Calculated properties

Compound; Symmetry; Case; Method; Remark; Result; measured
Ga3AlN4; P-43m; -0.8% uniaxial strain along [001]; PBEsol on HSE06 bands with spin–orbit coupling; -; "isotropically averaged electron mobility μ_e at 300 K 1340 cm2/V·s; electron mobility parallel to the applied stress at 300 K 1340 cm2/V·s; mean transverse electron mobility (⊥ to the loading axis, 300 K) 1340 cm2/V·s"; Al0.25Ga0.75N (alloy, amorphous): electron mobility 63.1 cm²/(V s) (film, 4.6e+10 carriers per cm³, Hall mobility, undoped, pulsed laser deposited)
tetragonal Mg2SSe; P-4m2; -; PBEsol on HSE06 bands with spin–orbit coupling; doubtful; "isotropically averaged electron mobility μ_e at 300 K 239.0 cm2/V·s; electron mobility perpendicular to the c axis at 300 K 236.8 cm2/V·s; electron mobility parallel to c at 300 K 243.6 cm2/V·s; electron mobility parallel to the applied stress at 300 K 243.6 cm2/V·s; mean transverse electron mobility (⊥ to the loading axis, 300 K) 236.8 cm2/V·s; μ_h (300 K, directional average) 14.50 cm2/V·s"; -
CsKLi2Se2; P4mm; -; PBEsol on HSE06 bands with spin–orbit coupling; -; "isotropically averaged electron mobility μ_e at 300 K 68.11 cm2/V·s; electron mobility perpendicular to the c axis at 300 K 70.02 cm2/V·s; electron mobility parallel to c at 300 K 64.27 cm2/V·s"; -
trigonal Ca2SnS3; P-3m1; -; PBEsol on HSE06 bands with spin–orbit coupling; -; "isotropically averaged electron mobility μ_e at 300 K 54.01 cm2/V·s; electron mobility perpendicular to the c axis at 300 K 65.17 cm2/V·s; electron mobility parallel to c at 300 K 31.69 cm2/V·s"; -
NaCl-type cadmium(II) sulfide; -; -1% (001) biaxial strain; PBEsol on HSE06 bands with spin–orbit coupling; -; "isotropically averaged electron mobility μ_e at 300 K 197.0 cm2/V·s; average electron mobility μ_e parallel to the strain plane at 300 K 189.8 cm2/V·s; electron mobility perpendicular to the strained plane at 300 K 211.6 cm2/V·s; μ_h (300 K, directional average) 34.40 cm2/V·s; average hole mobility in the strained plane at 300 K 49.04 cm2/V·s; μ_h (300 K, perpendicular to the strained plane) 5.103 cm2/V·s"; "CdS (P63mc): electron mobility 350 cm²/(V s) (300 K, undoped); unstrained CdS (wurtzite, P63mc): hole mobility 50 cm²/(V s) (300 K)"
Ca2SSe; P4/mmm; +1.5% biaxial strain in the (001) plane; PBEsol on HSE06 bands with spin–orbit coupling; -; "isotropically averaged electron mobility μ_e at 300 K 58.53 cm2/V·s; average electron mobility μ_e parallel to the strain plane at 300 K 62.23 cm2/V·s; electron mobility perpendicular to the strained plane at 300 K 51.13 cm2/V·s"; -
cubic HfAuIn; F-43m; +2% (001) biaxial strain; PBEsol on HSE06 bands with spin–orbit coupling; -; "isotropically averaged electron mobility μ_e at 300 K 357.7 cm2/V·s; average electron mobility μ_e parallel to the strain plane at 300 K 452.8 cm2/V·s; electron mobility perpendicular to the strained plane at 300 K 167.7 cm2/V·s; μ_h (300 K, directional average) 116.6 cm2/V·s; average hole mobility in the strained plane at 300 K 106.0 cm2/V·s; μ_h (300 K, perpendicular to the strained plane) 137.9 cm2/V·s"; -
BeGa2SiN4; I-42m; -; PBEsol on HSE06 bands with spin–orbit coupling; -; "isotropically averaged electron mobility μ_e at 300 K 414.3 cm2/V·s; electron mobility perpendicular to the c axis at 300 K 322.7 cm2/V·s; electron mobility parallel to c at 300 K 597.5 cm2/V·s; μ_h (300 K, directional average) 99.09 cm2/V·s; μ_h in the basal plane at 300 K 99.14 cm2/V·s; c-axis hole mobility at 300 K 98.99 cm2/V·s"; -
Mg3BN3; P4/mmm; -; PBEsol on HSE06 bands with spin–orbit coupling; -; "isotropically averaged electron mobility μ_e at 300 K 175.2 cm2/V·s; electron mobility perpendicular to the c axis at 300 K 210.8 cm2/V·s; electron mobility parallel to c at 300 K 103.9 cm2/V·s; average electron mobility μ_e parallel to the strain plane at 300 K 210.8 cm2/V·s; electron mobility perpendicular to the strained plane at 300 K 103.9 cm2/V·s"; -
cubic ZrAuAl; F-43m; -1% (001) biaxial strain; PBEsol on HSE06 bands with spin–orbit coupling; -; "isotropically averaged electron mobility μ_e at 300 K 454.9 cm2/V·s; average electron mobility μ_e parallel to the strain plane at 300 K 452.0 cm2/V·s; electron mobility perpendicular to the strained plane at 300 K 460.7 cm2/V·s; μ_h (300 K, directional average) 1133 cm2/V·s; average hole mobility in the strained plane at 300 K 1451 cm2/V·s; μ_h (300 K, perpendicular to the strained plane) 496.0 cm2/V·s"; -
hexagonal yttrium mononitride (YN); P6_3/mmc; [1-100], [11-20] shear strain component = +3%; PBEsol on HSE06 bands with spin–orbit coupling; -; "isotropically averaged electron mobility μ_e at 300 K 158.2 cm2/V·s; μ_h (300 K, directional average) 136.1 cm2/V·s"; YN (Fm-3m): electron mobility 10.4 cm²/(V s) (film, 7.7e+19 carriers per cm³, 298 K, Hall mobility)
trigonal MgZn3O4; P3m1; +1.5% uniaxial strain parallel to [0001]; PBEsol on HSE06 bands with spin–orbit coupling; -; "isotropically averaged electron mobility μ_e at 300 K 250.4 cm2/V·s; electron mobility parallel to the applied stress at 300 K 222.3 cm2/V·s; mean transverse electron mobility (⊥ to the loading axis, 300 K) 264.4 cm2/V·s"; -
Sc2GaN3; P-3m1; -; PBEsol on HSE06 bands with spin–orbit coupling; -; "isotropically averaged electron mobility μ_e at 300 K 375.2 cm2/V·s; electron mobility perpendicular to the c axis at 300 K 383.5 cm2/V·s; electron mobility parallel to c at 300 K 358.8 cm2/V·s; average electron mobility μ_e parallel to the strain plane at 300 K 383.5 cm2/V·s; electron mobility perpendicular to the strained plane at 300 K 358.8 cm2/V·s; μ_h (300 K, directional average) 204.6 cm2/V·s"; -
tetragonal Sc3InN4; P4/mmm; +0.5% uniaxial strain parallel to [001]; PBEsol on HSE06 bands with spin–orbit coupling; -; "isotropically averaged electron mobility μ_e at 300 K 379.4 cm2/V·s; mean transverse electron mobility (⊥ to the loading axis, 300 K) 569.1 cm2/V·s"; -
monoclinic InGaAlN3; Cm; +1.6% (010) biaxial strain; PBEsol on HSE06 bands with spin–orbit coupling; -; "isotropically averaged electron mobility μ_e at 300 K 1076 cm2/V·s; average electron mobility μ_e parallel to the strain plane at 300 K 1103 cm2/V·s; electron mobility perpendicular to the strained plane at 300 K 1021 cm2/V·s; μ_h (300 K, directional average) 37.55 cm2/V·s; average hole mobility in the strained plane at 300 K 8.931 cm2/V·s; μ_h (300 K, perpendicular to the strained plane) 94.79 cm2/V·s"; -
trigonal B3P2Sb; P3m1; -1.5% (0001) biaxial strain; PBEsol on HSE06 bands with spin–orbit coupling; -; "isotropically averaged electron mobility μ_e at 300 K 617.5 cm2/V·s; average electron mobility μ_e parallel to the strain plane at 300 K 566.9 cm2/V·s; electron mobility perpendicular to the strained plane at 300 K 718.5 cm2/V·s; μ_h (300 K, directional average) 1662 cm2/V·s; average hole mobility in the strained plane at 300 K 2235 cm2/V·s; μ_h (300 K, perpendicular to the strained plane) 514.5 cm2/V·s"; -
orthorhombic indium monosulfide (InS); Pnnm; -0.8% (001) biaxial strain; PBEsol on HSE06 bands with spin–orbit coupling; -; "isotropically averaged electron mobility μ_e at 300 K 112.8 cm2/V·s; average electron mobility μ_e parallel to the strain plane at 300 K 123.5 cm2/V·s; electron mobility perpendicular to the strained plane at 300 K 91.44 cm2/V·s; μ_h (300 K, directional average) 70.52 cm2/V·s; average hole mobility in the strained plane at 300 K 71.36 cm2/V·s; μ_h (300 K, perpendicular to the strained plane) 68.83 cm2/V·s"; unstrained InS (orthorhombic, Pnnm): electron mobility 50 cm²/(V s)
delafossite AgAlO2; R-3m; -0.75% uniaxial strain along [1-100]; PBEsol on HSE06 bands with spin–orbit coupling; -; "isotropically averaged electron mobility μ_e at 300 K 98.89 cm2/V·s; electron mobility parallel to the applied stress at 300 K 57.63 cm2/V·s; mean transverse electron mobility (⊥ to the loading axis, 300 K) 119.5 cm2/V·s; μ_h (300 K, directional average) 15.56 cm2/V·s; hole mobility parallel to the applied stress at 300 K 18.74 cm2/V·s; average μ_h normal to the stress axis at 300 K 13.97 cm2/V·s"; -
tetragonal ScAlN2; P-4m2; +1% (110) biaxial strain; PBEsol on HSE06 bands with spin–orbit coupling; doubtful; "isotropically averaged electron mobility μ_e at 300 K 325.7 cm2/V·s; average electron mobility μ_e parallel to the strain plane at 300 K 312.8 cm2/V·s; electron mobility perpendicular to the strained plane at 300 K 351.5 cm2/V·s"; -
rhombohedral aluminum monotelluride (AlTe); R-3m; +0.75% (0001) biaxial strain; PBEsol on HSE06 bands with spin–orbit coupling; -; "isotropically averaged electron mobility μ_e at 300 K 89.60 cm2/V·s; average electron mobility μ_e parallel to the strain plane at 300 K 79.33 cm2/V·s; electron mobility perpendicular to the strained plane at 300 K 110.2 cm2/V·s; μ_h (300 K, directional average) 212.4 cm2/V·s; average hole mobility in the strained plane at 300 K 101.6 cm2/V·s; μ_h (300 K, perpendicular to the strained plane) 434.0 cm2/V·s"; -
orthorhombic AlBiO4; Cmmm; -; PBEsol on HSE06 bands with spin–orbit coupling; -; isotropically averaged electron mobility μ_e at 300 K 633.8 cm2/V·s; -
BeTe; F-43m; -1.5% uniaxial strain along [001]; PBEsol on HSE06 bands with spin–orbit coupling; -; "isotropically averaged electron mobility μ_e at 300 K 485.8 cm2/V·s; electron mobility parallel to the applied stress at 300 K 141.5 cm2/V·s; mean transverse electron mobility (⊥ to the loading axis, 300 K) 658.0 cm2/V·s; μ_h (300 K, directional average) 680.1 cm2/V·s; hole mobility parallel to the applied stress at 300 K 730.9 cm2/V·s; average μ_h normal to the stress axis at 300 K 654.7 cm2/V·s"; unstrained BeTe (zincblende, F-43m): hole mobility 20 cm²/(V s) (298 K)
cubic aluminum nitride (AlN); Fm-3m; +0.8% uniaxial strain parallel to [111]; PBEsol on HSE06 bands with spin–orbit coupling; -; "isotropically averaged electron mobility μ_e at 300 K 779.8 cm2/V·s; electron mobility parallel to the applied stress at 300 K 885.5 cm2/V·s; mean transverse electron mobility (⊥ to the loading axis, 300 K) 727.0 cm2/V·s; μ_h (300 K, directional average) 87.94 cm2/V·s; hole mobility parallel to the applied stress at 300 K 34.02 cm2/V·s; average μ_h normal to the stress axis at 300 K 114.9 cm2/V·s"; "unstrained AlN (P63mc): electron mobility 426 cm²/(V s); unstrained AlN (wurtzite, P63mc): hole mobility 14 cm²/(V s) (300 K, intrinsic)"
trigonal WSTe; P-3m1; +2.4% (0001) biaxial strain; PBEsol on HSE06 bands with spin–orbit coupling; -; "isotropically averaged electron mobility μ_e at 300 K 130.0 cm2/V·s; average electron mobility μ_e parallel to the strain plane at 300 K 193.8 cm2/V·s; electron mobility perpendicular to the strained plane at 300 K 2.550 cm2/V·s; μ_h (300 K, directional average) 212.1 cm2/V·s; average hole mobility in the strained plane at 300 K 316.9 cm2/V·s; μ_h (300 K, perpendicular to the strained plane) 2.560 cm2/V·s"; -